Computed values

compound, symmetry, functional, result
calcium ruthenium nitride Ca₆RuN₅, No. 63, r2SCAN, distance to the next valence band of its spin 0.24 eV
mercury vanadium oxide HgVO₃, No. 2, r²SCAN+rVV10, hole density of states mass 3.0 m_e; effective density of valence states at 300 K 1.3e+20 per cm³; distance to the next valence band 0.88 eV
Th3P4-type Nd₃Te₄, -, r²SCAN+rVV10, plasma frequency 2.42 eV; rms Fermi velocity 3.24 ×10⁵ m/s; resistivity times mean free path 27.6 ×10⁻¹⁶ Ω m²
UCr2Si2, I4/mmm, r2SCAN, unscreened plasma energy of free electrons 2.02 eV; least unscreened plasma energy over polarisations 1.68 eV; lowest plasmon 16.98 eV; sunlight absorbed by an opaque piece 49 %; daylight through a 10 nm film 22 %; width of hyperbolic range 0.00 eV
HgRuF5, C2/c, r²SCAN+rVV10, electron mass (at 17° from a) 1.3 m_e; electron mass (along b) 1.7 m_e; electron mass (at 17° from the normal to the ab plane) 2.4 m_e
yttrium indium aluminum selenide YIn₂AlSe₆, No. 15, r²SCAN+rVV10, "band centre from the valence band top (filled shells, Se 4p) -2.13 eV"
magnesium iodate (Mg(IO₃)₂), No. 4, r2SCAN, "electrons per atom (filled shells, I 5p) 2.2; band centre from the valence band top (filled shells, I 5p) -4.89 eV; electrons per atom (filled shells, O 2p) 5.0; band centre from the valence band top (filled shells, O 2p) -2.16 eV"
Ca-In-Bi compound CaInBi, No. 63, r²SCAN+rVV10, elastic constant (C11) 73.0 GPa; elastic constant (C12) 18.4 GPa; elastic constant (C13) 18.7 GPa; elastic constant (C22) 75.0 GPa; elastic constant (C23) 25.1 GPa; elastic constant (C33) 86.6 GPa
PuMg2As2, P-3m1, r2SCAN, magnetic moment 1.20 μB/atom
Ra₂MgPoO₆, No. 225, r2SCAN, highest NQR line (O) 2.38 MHz
calcium rhodium phosphide Ca₃Rh₆P₅, No. 59, r2SCAN, nearest neighbours (Rh–P) 2.29 Å; nearest neighbours (Ca–P) 2.86 Å; nearest neighbours (Ca–Rh) 2.97 Å
cesium titanium sulfide Cs₄TiS₄, No. 137, HSE06, theoretical least direct gap 3.71 eV; theoretical band gap with spin-orbit coupling 3.62 eV